Compound & Case & Theory & Remark & Result \\
\hline
β-Si$_{3}$N$_{4}$(0001) surface terminated with 6.0 NH$_{2}$ and 6.0 NH per nm² & band of the scissor of NH2 bonded to Hf (2 modes per cell) at the reacting site after the step N-Hf(NH2)(NMe2)2* + NH3 → N-Hf(NH2)2(NMe2)* + HNMe2 (earlier: Hf(NMe2)4 binds at N-H and loses NMe2 as HNMe2, then NH3 replaces the grafted group's NMe2 with NH2, releasing HNMe2), simulation cell of 1.5 nm² & r2SCAN+rVV10 & such values missed their lab check in r2SCAN+rVV10; the product may have lower forms & harmonic vibrational frequency (intensity-weighted average) 1539 cm⁻¹; harmonic wavenumber after deuteration (H → D) 1143 cm⁻¹ \\
α-cristobalite SiO$_{2}$(101) surface with 4.9 single silanol groups per nm² & band of the Al-O stretch of O bonded to Al and Hf (mixed with the Hf-O stretch of OH bonded to Hf; one mode per cell) at the reacting site after the step Hf-O-H* + AlMe3 → Hf-O-AlMe2* + CH4 (earlier: HfCl4 binds at O-H and loses Cl as HCl, then H2O replaces the grafted group's Cl with OH, releasing HCl (three times)), simulation cell of 1.6 nm² & rev-vdW-DF2 & such values missed their lab check in r2SCAN+rVV10; the product may have lower forms; less sure, as it couples to atoms that were held & wave number (harmonic) 626 cm⁻¹ \\
hydroxylated monoclinic HfO2(-111), with 2.3 terminal OH and 2.3 bridging OH per nm² & band of the bend of CH bonded to two C and Ru (the 5th highest in wavenumber of 6 such; 2 modes per cell) at the reacting site after the step O-H* + RuCp2 → O-Ru(C5H5)* + CpH, 1.3 nm² cell & rev-vdW-DF2 & such values missed their lab check in r2SCAN+rVV10; the product may have lower forms & harmonic vibrational frequency (intensity-weighted average) 891 cm⁻¹ \\